Simulation summary

Task: estimate the HSE result for Ca₃MoO₆ (C2/m, No. 12).
Answer: calculated electronic band gap 3.8 eV

Task: estimate the HISS result for MgS (magnesium sulphide) (P4₂/mnm, No. 136) (at the lattice parameters of MgSe).
Answer: calculated electronic band gap 4.3 eV

Task: estimate the HISS result for Ba4PtPd (C2/m).
Answer: calculated electronic band gap 0.0 eV

Task: estimate the r²SCAN result for AgCuAl (P3̄m1, No. 164) (at the lattice parameters of PtCuAl).
Answer: calculated electronic band gap 0.0 eV

Task: estimate the vdW-DF2 result for Ge4RuP4 (P1) (+3% biaxial strain in the (001) plane, other dimensions held).
Answer: calculated electronic band gap 0.8 eV

Task: estimate the HSE result for Pb₂HgSTe₂ (P3̄m1, No. 164) (remark: doubtful).
Answer: calculated electronic band gap 0.4 eV

Task: estimate the B3PW91 result for KNaZn₂P₂ (P4mm, No. 99) (at the lattice parameters of RbNaZn₂P₂).
Answer: calculated electronic band gap 1.6 eV

Q: What does HSE give for Li2In2S3Se (C2)?
A: The calculated electronic band gap is 3.0 eV.

Task: estimate the HSE result for In2PBi (I-42d) (on the lattice of In2AsBi).
Answer: calculated electronic band gap 0.0 eV

Q: What does HSE give for double perovskite strontium aluminum tantalate (Fm3̄m, No. 225) (+1% equibiaxial strain in (110))?
A: The calculated electronic band gap is 5.1 eV.

Task: estimate the r2SCAN-L result for B₂NP (P4̄m2, No. 115) (at 4 GPa).
Answer: calculated electronic band gap 1.4 eV

Q: What does r2SCANh give for KNa₂CuO₂ (I4mm, No. 107)?
A: The calculated electronic band gap is 2.9 eV.

Task: estimate the BLYP result for Mg₂SiO₄ (magnesium orthosilicate) (Cmc2₁, No. 36) (at 5 GPa).
Answer: calculated electronic band gap 4.8 eV
As measured, Mg2SiO4 (forsterite, Pnma) at ambient pressure has a band gap of 8.7 eV (300 K, normal-incidence specular reflectance).

Task: estimate the HSE12s result for Ni₅Al₃ (Cmmm, No. 65) (+3% equibiaxial strain in (010)).
Answer: calculated electronic band gap 0.0 eV

Task: estimate the GW (G0W0@r2SCAN) result for TlInSeCl₆ (I4̄, No. 82) (under uniaxial strain of -1.6% in the [001] direction).
Answer: calculated electronic band gap 3.7 eV

Task: estimate the B1WC result for InAlGa₂TeSe₃ (Cm, No. 8).
Answer: calculated electronic band gap 1.4 eV

Q: What does GGA-PBEsol give for ZrTi₂O₆ (Cm, No. 8)?
A: The calculated electronic band gap is 3.0 eV.

Q: What does r²SCAN give for Cu₄S₃O (I4̄2m, No. 121)?
A: The calculated electronic band gap is 0.0 eV.

Task: estimate the r²SCAN result for Zr₂CoIr₃In₂ (C222, No. 21).
Answer: calculated electronic band gap 0.0 eV

Task: estimate the HSE result for MgBeSn₂P₂As₂ (P1, No. 1) (+3% equibiaxial strain in (001)).
Answer: calculated electronic band gap 1.3 eV

Q: What does r²SCAN give for Mg₃SnSe₄ (P4/mmm, No. 123)?
A: The calculated electronic band gap is 0.0 eV.

Q: What does DSH give for InGa2AlAs4 (Amm2) (-1% uniaxial strain along [100])?
A: The calculated electronic band gap is 1.4 eV.

Task: estimate the optB86b-vdW result for La₂LuAlO₆ (P2₁/c, No. 14).
Answer: calculated electronic band gap 4.3 eV

Task: estimate the ωB97X result for Sr₅AsP₇ (Cm, No. 8).
Answer: calculated electronic band gap 6.2 eV

Q: What does r2SCAN+D3(BJ)-ATM give for InAlWO6 (P-31c) (+3% biaxial strain in the (0001) plane, other dimensions held)?
A: The calculated electronic band gap is 2.8 eV.

Q: What does HSE06+D3(BJ) give for LiSeS₇ (Cm, No. 8)?
A: The calculated electronic band gap is 0.0 eV.

Task: estimate the HSE result for MgZrTa (Cmme, No. 67).
Answer: calculated electronic band gap 0.0 eV

Q: What does HISS give for Al2S2ClBr (Cm) (+2.4% biaxial strain in the (010) plane, other dimensions held)?
A: The calculated electronic band gap is 5.0 eV.

Q: What does DFT-LDA give for K3Ag3As2 (R-3m)?
A: The calculated electronic band gap is 1.0 eV.

Q: What does HSE give for PbS2 (I4/mcm) (on the lattice of PbSe2)?
A: The calculated electronic band gap is 0.7 eV.

Task: estimate the HSE12s result for SrSnNb₂O₈ (C2/m, No. 12).
Answer: calculated electronic band gap 6.1 eV

Task: estimate the DD-r2SCANH result for LiAgIn₂S₄ (I4̄, No. 82) (at the lattice parameters of LiAgGa₂S₄).
Answer: calculated electronic band gap 3.2 eV